First-principles data

We ran SevenNet-0 (machine-learned potential) on Al2 Cu2 S2 Se1 Te1 (#1) and found that its volume is 21.7 Å³/atom.

When LiLaTe2 (R-3m) is calculated with DFT (LDA), the formation energy is -1.35 eV/atom.

We ran DFT-HSE06 on C5 Nb1 Si3 Ta1 (#156) and found that its lowest optical phonon at the zone centre (negative if imaginary) is 60.26 cm⁻¹.

When Ba1 Mg3 O4 (#65) is calculated with DFT-HSE06, the theoretical band gap is 3.68 eV.

We ran DFT-PBEsol on ordered Ge<sub>0.5</sub>Si<sub>3.5</sub>C (#160) (pressurized to 4 GPa) and found that its volume is 15.6 Å³/atom.

We ran r²SCAN+SOC on Al1 As1 Ga3 Sb3 (#6) and found that its formation energy is -0.27 eV/atom.

We ran DFT-HSE06 on Ag1 La1 Si1 (#109) (ε<sub>biax</sub> = -2.4% in the (001) plane) and found that its lowest optical phonon at the zone centre (negative if imaginary) is 67.94 cm⁻¹.

When Mg4 S1 Se1 Te2 (#156) is calculated with DFT-PBEsol, the bulk modulus is 42 GPa.

We ran SCAN+rVV10 on ordered WSe<sub>1.5</sub>Te<sub>0.5</sub> (#187) and found that its theoretical band gap is 0.76 eV.

We ran r²SCAN+rVV10 on I1 Te1 Y1 (#59) and found that its formation energy is -1.80 eV/atom.

When Ge1 O4 Pb1 Zn1 (#26) is calculated with DFT-HSE06 (remark: without LO-TO splitting), the highest zone-center phonon is 564 cm-1.

We ran WC on BaSr3AsBiO (I4mm) (remark: doubtful: it includes the strain energy of another functional's geometry) and found that its energy of mixing from Sr4AsBiO and Ba4AsBiO in the I4mm structure is -12.14 meV/atom.

We ran r²SCANh on S2 Se4 Sn2 Zr1 (#12) and found that its theoretical band gap is 1.01 eV.

When Br1 Cs1 F2 (#166) (ε<sub>biax</sub> = -1.5% in the (0001) plane) is calculated with DFT-r2SCAN, the lowest optical phonon at the zone centre (negative if imaginary) is 74.66 cm⁻¹, the mean electronic relative permittivity is 2.624, the long-wavelength refractive index (mean over directions) is 1.620 and the birefringence (extraordinary less ordinary index) is 0.223.

We ran DFT (LDA) on Ag1 In2 Sn1 Sr1 (#107) and found that its density of states within about 0.2 eV of the Fermi level is 0.230 states/eV per atom.

When γ-InSe (#160) (pressurized to 1.5 GPa) is calculated with rev-vdW-DF2, the volume is 28.4 Å³/atom.

When Ba3SrCd2Sb4 (Cm) is calculated with DFT-PBEsol, the volume is 35.5 Å³/atom.

When Al1 As3 Ga1 In1 (#9) (in the unit cell of InGaAlP<sub>3</sub>) is calculated with DFT-HSE06, the theoretical smallest direct gap is 2.235 eV.

We ran PET-OMat-S (machine-learned potential) on Al4 Ga1 In1 N6 (#8) and found that its bulk modulus is 172 GPa.

When 2H-NbS2 (P63/mmc) (+3% uniaxial strain along [11-20], other dimensions held) is calculated with HISS, the density of states within about 0.2 eV of the Fermi level is 0.782 states/eV per atom.

We ran DFT-PBEsol on Ca1 In1 Mg1 (#129) (pressurized to 4 GPa) (remark: without LO-TO splitting) and found that its highest zone-center phonon is 270 cm-1.

When CdIn2SiN4 (I-42m) is calculated with TASK, the theoretical band gap is 1.23 eV.

When RbIn2TlSe4 (P-6m2) (+2% biaxial strain in the (10-10) plane, other dimensions held) is calculated with TPSS, the theoretical band gap is 0.90 eV.

When NaH<sub>3</sub>N<sub>3</sub>C<sub>3</sub>O<sub>3</sub>Cl (#160) is calculated with HSE06+BSE, the binding energy of the lowest direct exciton is 3.599 eV, the energy of the lowest bright exciton is 4.826 eV and the refractive index at 589 nm with excitons is 1.713.